Simulation summary

According to HSE, rhombohedral C4HB3N3 (No. 166) has a calculated least direct gap of 3.99 eV.